Calculated properties

Sr2Sb2O2Se3 (No. 12), hole carriers / r2SCAN+SOC (remark: The undoped crystal's own electrons and holes change the coefficient by 10 μV/K or more up to 10¹⁸ per cm³ at 900 K, and the second set's often at heavier doping and lower temperature too. Those values hang on the gap, and on giving electrons and holes the same relaxation time. r2SCAN usually makes a gap too narrow. HSE06 gives these bands a gap of 1.12 eV) / (S²σ/τ)_max at T = 300 K subject to abs(S) ≥ 100 μV/K: 4.4 ×10¹⁰ W/(m K² s) / (S²σ/τ)_max at T = 600 K subject to abs(S) ≥ 100 μV/K: 25 ×10¹⁰ W/(m K² s)